DFT results

hcp Mg [P63/mmc], at 2 GPa | DFT-PBEsol | e-ph resistivity at 300 K (I ∥ ab) 3.591 uOhm cm | e-ph resistivity at 300 K (I ∥ c) 3.192 uOhm cm | EPC constant λ 0.214 | electron mean free path (EMFP) at 300 K 29.11 nm [expt.: Mg (P63/mmc) at ambient pressure: resistivity 3.94 μΩ cm (single crystal, along c, 300 K); Mg (hcp, P63/mmc) at ambient pressure: resistivity 4.55 μΩ cm (single crystal, in the basal plane, 293 K), electron–phonon coupling constant 0.29 (tunnelling, proximity tunnel effect)]